DFT results

gaseous bis(trimethylsilyl)selenium (Se(SiMe3)2), C atom (bonded to 3 H and Si; one of 6 alike), isolated molecule by r2SCAN on r2SCAN+rVV10 geometries -> Bader effective charge of carbon in the ground state -0.72 e, final-state Bader charge of C, including the core-hole charge -1.40 e, spread of initial-state C 1s binding-energy shifts over like sites (maximum minus minimum) 0.12 eV
α-cristobalite SiO2(101) with 2.4 OSiMe3 and 2.4 OH per nm², surface C atom (bonded to 3 H, and to N of the adsorbate; 5.4 Å above the adsorbate-free surface's top heavy atom) beside reacted Sn(NMe2)4 (split into C4H12N2Sn (with no bond to the surface), C2H6N (on Si) and C3H9N (with CH3 from the slab, with no bond to the surface)), coverage 0.61 per nm² by r2SCAN on r2SCAN+rVV10 geometries (remark: one of several forms of this termination; other products may be lower) -> Bader effective charge of carbon in the ground state 0.32 e, final-state Bader charge of C, including the core-hole charge -0.79 e
clean α-Al2O3(0001) slab, C atom (bonded to 3 H and Si; C-Si 1.88 Å) of intact adsorbed SiMe2(NMe2)2, coverage 0.73 per nm² by r2SCAN on r2SCAN+rVV10 geometries (remark: at best metastable, as a reacted form is lower) -> Bader effective charge of carbon in the ground state -0.71 e, final-state Bader charge of C, including the core-hole charge -1.37 e, screening electrons gained by the adsorbate with the core hole (Bader count, which overstates charge transfer) 0.10
4H-carborundum, As incorporated on the Si sublattice (AsSi), 4H polytype, charge +1, on the Si site with 4 C at 1.88 to 1.89 Å, atom: C with 3 Si at 1.90 to 1.91 Å and 1 As at 1.92 Å, 1.9 Å from the defect by r²SCAN -> ground-state partial charge on carbon from Bader analysis -2.24 e, defect-induced change in the Bader charge on carbon 0.49 e
clean (0001) surface of ruthenium, C atom (bonded to 2 H and 2 C) of intact adsorbed EtCOOH, coverage 0.99 per nm² by r2SCAN on r2SCAN+rVV10 geometries (remark: the hole is probably overscreened in this small cell; a charge-transfer final state, so the main line may lie higher) -> final-state Bader charge of C, including the core-hole charge -1.06 e, screening electrons gained by the adsorbate with the core hole (Bader count, which overstates charge transfer) 0.48
gaseous (cyclopentadienyl)indium (InCp), C atom (bonded to H, 2 C and In; one of 5 alike), isolated molecule by r2SCAN on r2SCAN+rVV10 geometries -> Bader effective charge of carbon in the ground state -0.21 e, final-state Bader charge of C, including the core-hole charge -1.29 e
clean (111) surface of rhodium, C atom (bonded to 3 H and Si; one of 3 alike) of intact adsorbed SiMe3Cl, coverage 1.01 per nm² by r2SCAN on r2SCAN+rVV10 geometries (remark: at best metastable, as a reacted form is lower; the hole is probably overscreened in this small cell) -> final-state Bader charge of C, including the core-hole charge -1.46 e, screening electrons gained by the adsorbate with the core hole (Bader count, which overstates charge transfer) 0.35
Ir(111), with a quarter layer of O in fcc hollows (2×2), C atom (bonded to 3 H and C; 3.7 Å above the adsorbate-free surface's top heavy atom) of intact adsorbed Ru(EtCp)2, coverage 0.98 per nm² by r2SCAN on r2SCAN+rVV10 geometries (remark: partly dissociated, with a bond stretched by over 18%) -> Bader effective charge of carbon in the ground state 0.10 e
Si(100)-2×1 surface saturated with H–Si–Si–OH dimers, all oriented the same way within a row, C atom (in C8H25N4Zr; bonded to 3 H and N; one of 8 alike) of reacted Zr(NMe2)4 (turned into C8H25N4Zr (with H from the slab, on O)), coverage 0.85 per nm² by r2SCAN on r2SCAN+rVV10 geometries (remark: other products may be lower) -> Bader effective charge of carbon in the ground state 0.38 e, final-state Bader charge of C, including the core-hole charge -0.75 e, screening electrons gained by the adsorbate with the core hole (Bader count, which overstates charge transfer) 0.09, spread of initial-state C 1s binding-energy shifts over like sites (maximum minus minimum) 0.59 eV
clean NiSi(010) (Pnma setting, b the shortest axis), C atom (in C3H10AlN; bonded to 3 H and N; one of 3 alike) of reacted AlH3(NMe3) (split into C3H11AlN (on Ni and Si) and H (on Si)), coverage 0.89 per nm² by r2SCAN on r2SCAN+rVV10 geometries (remark: the thin slab distorts; the surface is metastable, as it has a lower form; other products may be lower) -> Bader effective charge of carbon in the ground state 0.25 e, spread of initial-state C 1s binding-energy shifts over like sites (maximum minus minimum) 0.09 eV
am-HfO2 with a surface OH concentration of 6.7 per nm², C atom (bonded to H, C and N; 0.5 Å below the adsorbate-free surface's top heavy atom) of intact adsorbed imidazole, coverage 0.84 per nm² by r2SCAN on r2SCAN+rVV10 geometries (remark: one small patch, and a learned potential made the glass) -> Bader effective charge of carbon in the ground state 0.42 e, final-state Bader charge of C, including the core-hole charge -0.79 e, screening electrons gained by the adsorbate with the core hole (Bader count, which overstates charge transfer) 0.13
clean C54-TiSi2(001), C atom (bonded to 3 H and Ga) of intact adsorbed GaMe3, coverage 0.64 per nm² by r2SCAN on r2SCAN+rVV10 geometries (remark: the thin slab distorts; the surface is metastable, as it has a lower form; at best metastable, as a reacted form is lower) -> Bader effective charge of carbon in the ground state -0.41 e, final-state Bader charge of C, including the core-hole charge -1.23 e, screening electrons gained by the adsorbate with the core hole (Bader count, which overstates charge transfer) 0.45
clean (0001) surface of cobalt, C atom (in C2H5S; bonded to 3 H and C) of reacted EtSH (split into C2H5S (on Co) and H (on Co)), coverage 1.19 per nm² by r2SCAN on r2SCAN+rVV10 geometries (remark: other products may be lower) -> Bader effective charge of carbon in the ground state 0.02 e
gaseous (bis(trimethylsilyl)amido)diethylindium (InEt2(hmds)), C atom (bonded to 3 H and Si; C-Si 1.89 Å; one of 2 alike), isolated molecule by r2SCAN on r2SCAN+rVV10 geometries -> Bader effective charge of carbon in the ground state -0.63 e, final-state Bader charge of C, including the core-hole charge -1.37 e
clean (110) surface of molybdenum, C atom (bonded to O and Mo, and to 3 Mo of the surface; C-O 1.36 Å, C-Mo 2.51 Å, C-surface Mo 2.02 to 2.28 Å; one of 2 alike) of intact adsorbed Mo(CO)6, coverage 0.89 per nm² by r2SCAN on r2SCAN+rVV10 geometries (remark: partly dissociated, with a bond stretched by over 18%) -> Bader effective charge of carbon in the ground state -0.20 e, final-state Bader charge of C, including the core-hole charge -0.71 e, screening electrons gained by the adsorbate with the core hole (Bader count, which overstates charge transfer) 1.07, spread of initial-state C 1s binding-energy shifts over like sites (maximum minus minimum) 0.08 eV
hydroxyl-covered monoclinic ZrO2(-111) with a bridging OH density of 4.5 × 10¹⁴ cm⁻², C atom (in C12H33HfN4; bonded to 3 H and N; one of 4 alike) of reacted Hf(NEtMe)4 (turned into C12H33HfN4 (with H from the slab, on O and Zr)), coverage 0.75 per nm² by r2SCAN on r2SCAN+rVV10 geometries (remark: other products may be lower) -> Bader effective charge of carbon in the ground state 0.37 e, final-state Bader charge of C, including the core-hole charge -0.77 e, screening electrons gained by the adsorbate with the core hole (Bader count, which overstates charge transfer) 0.15, spread of initial-state C 1s binding-energy shifts over like sites (maximum minus minimum) 0.37 eV